compound  symmetry  method  result
SrTe2  C2/c  r²SCAN+rVV10 shifted to the HSE06 gap  long-wavelength limit of the optical refractive index n$_∞$ 4.22; electronic part of the relative permittivity (ε$_{el}$) 17.8; birefringence in the long-wavelength limit 3.609; refractive-index anisotropy at 589 nm 1.313; E$_{onset}$ (direct absorption, α = 1/μm) 0.81 eV; calculated offset of the absorption onset above the band gap 0.12 eV
triclinic V$_5$W(PO$_4$)$_6$  P1  r²SCAN+U shifted to the HSE06 gap  long-wavelength limit of the optical refractive index n$_∞$ 1.85; electronic part of the relative permittivity (ε$_{el}$) 3.41; refractive index at a wavelength of 589 nm 1.88; birefringence in the long-wavelength limit 0.062; refractive-index anisotropy at 589 nm 0.163; E$_{onset}$ (direct absorption, α = 1/μm) 1.63 eV
hexagonal WMoSeS$_3$  P$\bar{6}$m2  r²SCAN+rVV10 shifted to the HSE06 gap  long-wavelength limit of the optical refractive index n$_∞$ 3.45; electronic part of the relative permittivity (ε$_{el}$) 11.9; refractive index at a wavelength of 589 nm 4.41; birefringence in the long-wavelength limit 0.757; refractive-index anisotropy at 589 nm 1.749; E$_{onset}$ (direct absorption, α = 1/μm) 1.99 eV
tetragonal CdO8SrTc2  #82  r²SCAN shifted to the HSE06 gap  long-wavelength limit of the optical refractive index n$_∞$ 2.31; electronic part of the relative permittivity (ε$_{el}$) 5.35; refractive index at a wavelength of 589 nm 2.58; birefringence in the long-wavelength limit 0.021; refractive-index anisotropy at 589 nm 0.419; E$_{onset}$ (direct absorption, α = 1/μm) 1.64 eV
monoclinic Cs$_3$ScNp$_2$Te$_6$  C2/m  r²SCAN+rVV10 shifted to the HSE06 gap  long-wavelength limit of the optical refractive index n$_∞$ 2.53; electronic part of the relative permittivity (ε$_{el}$) 6.39; refractive index at a wavelength of 589 nm 3.12; birefringence in the long-wavelength limit 0.275; refractive-index anisotropy at 589 nm 0.919; E$_{onset}$ (direct absorption, α = 1/μm) 1.82 eV
monoclinic C$_2$H$_4$LiO$_5$P  P2$_1$/c  r²SCAN+rVV10 shifted to the HSE06 gap  long-wavelength limit of the optical refractive index n$_∞$ 1.58; electronic part of the relative permittivity (ε$_{el}$) 2.49; refractive index at a wavelength of 589 nm 1.59; birefringence in the long-wavelength limit 0.121; refractive-index anisotropy at 589 nm 0.126; V-number 68
LiBa2CuH6  Fm-3m  r²SCAN shifted to the HSE06 gap  long-wavelength limit of the optical refractive index n$_∞$ 2.41; electronic part of the relative permittivity (ε$_{el}$) 5.79; refractive index at a wavelength of 589 nm 2.76; E$_{onset}$ (direct absorption, α = 1/μm) 2.00 eV; calculated offset of the absorption onset above the band gap 0.03 eV; E$_{onset}$ (direct absorption, α = 10/μm) 2.79 eV
orthorhombic Sr$_2$BeZrS$_5$  Cmc2$_1$  r²SCAN shifted to the HSE06 gap  long-wavelength limit of the optical refractive index n$_∞$ 2.42; electronic part of the relative permittivity (ε$_{el}$) 5.83; refractive index at a wavelength of 589 nm 2.63; birefringence in the long-wavelength limit 0.132; refractive-index anisotropy at 589 nm 0.205; E$_{onset}$ (direct absorption, α = 1/μm) 2.18 eV
tetragonal NaFeBr$_4$  P$\bar{4}$2c  r²SCAN+U+rVV10 shifted to the HSE06 gap  long-wavelength limit of the optical refractive index n$_∞$ 1.78; electronic part of the relative permittivity (ε$_{el}$) 3.17; refractive index at a wavelength of 589 nm 1.88; birefringence in the long-wavelength limit 0.012; refractive-index anisotropy at 589 nm 0.019; V-number 8.8
triclinic C$_9$H$_8$BrN$_3$O  P$\bar{1}$  r²SCAN+rVV10 shifted to the HSE06 gap  long-wavelength limit of the optical refractive index n$_∞$ 1.83; electronic part of the relative permittivity (ε$_{el}$) 3.36; refractive index at a wavelength of 589 nm 1.89; birefringence in the long-wavelength limit 0.593; refractive-index anisotropy at 589 nm 0.677; V-number 19
monoclinic Na$_2$Ni$_2$CoO$_6$  C2/m  r²SCAN+U shifted to the HSE06 gap  long-wavelength limit of the optical refractive index n$_∞$ 2.34; electronic part of the relative permittivity (ε$_{el}$) 5.47; refractive index at a wavelength of 589 nm 2.59; birefringence in the long-wavelength limit 0.615; refractive-index anisotropy at 589 nm 0.882; E$_{onset}$ (direct absorption, α = 1/μm) 2.41 eV
orthorhombic OsSi$_2$  Cmce  r²SCAN shifted to the HSE06 gap  long-wavelength limit of the optical refractive index n$_∞$ 3.84; electronic part of the relative permittivity (ε$_{el}$) 14.7; refractive index at a wavelength of 589 nm 4.51; birefringence in the long-wavelength limit 0.140; refractive-index anisotropy at 589 nm 0.091; E$_{onset}$ (direct absorption, α = 1/μm) 2.21 eV